{"compound": "C3Si", "space_group": "P-4m2", "method": "DFT (LDA)", "remark": "doubtful: the cell and its end members may not have kept one structure", "ΔH_mix from the Fd-3m end members Si and C [meV atom⁻¹]": 393.0}
{"compound": "3C-SiC", "space_group": "F-43m", "method": "DFT (PBE)", "remark": "doubtful: it includes the strain energy of another functional's geometry", "ΔH_mix from the Fd-3m end members Si and C [meV atom⁻¹]": -269.1}